First-principles data

The Hf_{In}-O_{i} complex in ZnGaInO4 [P2/m, #10] (Ga and Zn ordered in rows, charge +1, on the In site with 6 O at 2.17 to 2.23 Å and the O site with 1 Ga at 1.94 Å and 3 In at 2.21 to 2.23 Å, atom: Hf with 7 O at 2.07 to 2.35 Å, part of the defect) was studied in r2SCAN ΔSCF (remark: such values missed their lab check, which had only other elements; the frozen core may make Hf's shifts 10 to 20% too large), where its Hf 4f BE shift referenced to the hafnium-on-gallium defect with charge +1 equals 0.23 eV, its initial-state Hf 4f binding-energy shift with respect to the Hf_Ga defect with charge +1 equals 0.32 eV and its core-hole screening contribution to the Hf 4f binding-energy shift with respect to substitutional Hf_Ga with charge +1 equals -0.09 eV.

P_Al at the (101)[010] symmetric tilt grain boundary in θ-CuAl2 (one solute per 0.92 nm² of GB, occupying the most loosely packed Al site) was studied in r²SCAN (remark: not checked against measurements; a lower structure of the clean boundary exists), where its energy of the segregated solute minus that of the solute on a substitutional site in bulk CuAl2 equals 0.06 eV.

Within r2SCAN-D4/SMD//B3LYP-D4, H3O⁺-assisted hydrolytic Si–C bond rupture in aqueous medium (Si(OH)3-CH2CH2SiH3 cluster for SiC or SiCO) (reactants plus 3 explicit H2O, etchant conc. 1 M, dissociative mechanism) (remark: this method missed its lab check; no saddle was found, so a constrained structure stands in for it; probably too high, as the hydronium must stay beside the bond) is found to have a free energy of the second transition state (Si–O bond formation and hydrogen transfer) with respect to the isolated reactants at 25 °C of 104.8 kJ mol⁻¹.

Within PBEsol on r2SCAN geometries, an extra Mg atom in amorphous AlN (mean over cells' lowest sites) (remark: not checked against measurements; a learned potential made the glass; a charge between them is left out, as it didn't stay on the guest) is found to have a (2+/0) CTL above the VBM of 1.55 eV.

Within HSE06 on r2SCAN+rVV10 geometries, an α-In2Se3-type monolayer of Ga2S3 (at +4% biaxial strain, relaxed from a polar start, fourfold metal below and sixfold above) (remark: not checked against measurements) is found to have an out-of-plane 2D polarization (positive upward) of -13.51 pC/m and a change in electrostatic potential from the vacuum below to the vacuum above of -1.526 V.

Within rev-vdW-DF2, an adlayer of tmeda on Si-terminated CoSi2(111) (1.49 nm² cell, tmeda: tetramethylethylenediamine) (remark: lies above a mixture of thinner and denser layers in rev-vdW-DF2) is found to have a work function of the adsorbate-covered surface at 2.0 per nm² of 3.06 eV and a mean atoms-in-molecules (Bader) net charge per adsorbate at 2.0 per square nanometre of -0.05 e.

gaseous Ru(MeCp)2 was studied in PBE0-D3(BJ), where its dipole moment μ equals 0.55 D, its HOMO eigenvalue equals -5.87 eV, its computed HOMO–LUMO energy gap equals 5.70 eV, its ZPE equals 591.0 kJ mol⁻¹ and its standard molar entropy at 298 K equals 443 J/(mol K).

A C atom (bonded to 2 H and 2 C; 4.1 Å above the adsorbate-free surface's top heavy atom) of intact adsorbed Ru(EtCp)2 on Ir(111)-(2×2) with 0.25 ML of O in fcc sites (at a coverage of 0.98/nm²) was studied in r2SCAN on r2SCAN+rVV10 geometries (remark: partly dissociated, with a bond stretched by over 18%), where its initial-state Bader charge of C (no core hole) equals 0.10 e.

Within PBEsol ΔSCF on r2SCAN+rVV10 geometries, an O atom (in C10H14CuO4; bonded to C, and to 2 Mo of the surface; O-C 1.32 Å, O-surface Mo 2.17 to 2.22 Å) of the adsorbed product of the step Cu(acac)2 → Cu(acac)* + acac* on bare Mo(110) slab (at a coverage of 0.89/nm²) (remark: not checked against measurements; the product may have lower forms) is found to have a ΔBE(O 1s) vs. O bonded to 2 H in gas-phase H2O, after adding the work function Φ of the adsorbate-free surface of -2.82 eV.

Within r2SCAN+rVV10//rev-vdW-DF2, SiBrI* → SiI* + Br* on the Si-terminated tetragonal WSi2(112) surface (remark: the same calculation in rev-vdW-DF2 missed its lab check) is found to have a reaction barrier measured from the adsorbed reactant of 0.29 eV.

SiMe4 adsorbed on Si(100)-(2×1), with one OH and one H on each dimer, and every OH on the same side of the row (molecularly adsorbed at 0.85 per nm²) was studied in r2SCAN+rVV10 (remark: not checked against measurements), where its E_ads (negative for stable adsorption) equals -0.39 eV.

Within RPBE on r2SCAN+rVV10 geometries, 1T-PtS2 monolayer, free-standing, with adjacent upper-face and lower-face S vacancies at minimum separation and one Ir atom (remark: the same calculation in r2SCAN+rVV10 missed its lab check; the empty opening is metastable) is found to have an E_TS (through-sheet penetration, free atom = 0) of -2.80 eV and a relative energy of the pass-through transition state (zero: adatom on pristine sheet) of 0.09 eV.